Computed values

DFT-PBEsol run on TiWInC [#187] finished: electronic density of states near the Fermi level (within about 0.2 eV) = 0.482 states/eV per atom, Hill shear modulus = 106.7 GPa, E_Hill = 266.3 GPa, elastic stiffness c11 = 322.8 GPa, elastic stiffness c12 = 94.78 GPa, elastic stiffness c13 = 111.5 GPa
PET-OMat-S (machine-learned potential) run on Hf₄ZrRh [#123] finished: elastic stiffness c44 = 58.65 GPa, Hill-averaged Poisson ratio = 0.319, vL (polycrystal) = 3.714 km s⁻¹, transverse acoustic velocity vT in polycrystalline form = 1.913 km s⁻¹, ΘD (elastic) = 231.9 K
DFT-PBEsol run on MgZn2In2O6 [R3m], +2% biaxial strain in the (11-20) plane, other dimensions held finished: energy difference ΔE with respect to the unstrained lattice = 8.972 meV atom⁻¹, half-trace of the in-plane stress tensor (compression negative) = 5.436 GPa
optPBE-vdW run on Nb₇Au [#123] finished: electronic density of states near the Fermi level (within about 0.2 eV) = 0.927 states/eV per atom, Hill shear modulus = 41.60 GPa, E_Hill = 115.6 GPa, elastic stiffness c11 = 236.9 GPa, elastic stiffness c12 = 142.7 GPa, elastic stiffness c13 = 136.8 GPa
DFT-HSE06 run on ZrRuPtZn [#47] finished: calculated electronic band gap = 0.0 eV
MACE-MPA-0 (machine-learned potential) run on Fe2Cu3 [I4/mmm] finished: Hill shear modulus = 52.88 GPa, E_Hill = 141.0 GPa, elastic stiffness c11 = 246.0 GPa, elastic stiffness c12 = 61.81 GPa, elastic stiffness c13 = 114.0 GPa, elastic stiffness c33 = 195.0 GPa
HISS run on Al₆P₄AsSb [#156] finished: calculated minimum direct energy gap = 1.415 eV, hole eff. mass (directional harmonic avg.) = 0.284 m_e
DFT-HSE06 run on MoNiAl₂ [#123] (remark: doubtful: differences from other cells or methods may come from unequal k-meshes, smearings or other settings) finished: elastic stiffness c44 = 108.3 GPa
MACE-MPA-0+D3(BJ) (machine-learned potential) run on BeCd₅Te₆ [#146] (remark: without LO-TO splitting) finished: highest phonon wavenumber at q = 0 (without LO–TO splitting) = 432 1/cm
MS-B86bl run on Y₃Zn [#123] finished: calculated electronic band gap = 0.0 eV
HSEsol run on Al₂HfN₂ [#12] finished: electronic density of states near the Fermi level (within about 0.4 eV) = 0.249 states/eV per atom
SevenNet-l3i5 (machine-learned potential) run on Cr₂InB₂ [#65], uniaxially strained by +4.5% along [010], zero transverse strain (remark: without LO-TO splitting) finished: highest phonon wavenumber at q = 0 (without LO–TO splitting) = 947 1/cm
DFT-HSE06 run on LaTaPO [#129] finished: minimum optical phonon frequency ω_min at the Γ point (imaginary modes negative) = 58.64 1/cm
DD-r²SCANH run on Cu2ZnSiS2Te2 [C2], +1.5% biaxial strain in the (001) plane, other dimensions held finished: calculated electronic band gap = 1.7 eV
DFT-PBEsol run on ScIn₃GaN₅ [#160] finished: calculated electronic band gap = 0.5 eV
DFT-HSE06 run on LaPdCuZn [#160], -3.6% (112̄0) biaxial strain, out-of-plane dimension fixed finished: electronic density of states near the Fermi level (within about 0.2 eV) = 0.443 states/eV per atom, average electron speed at the Fermi level = 6.173 10⁵ m/s, energy difference ΔE with respect to the unstrained lattice = 29.89 meV atom⁻¹, half-trace of the in-plane stress tensor (compression negative) = -7.050 GPa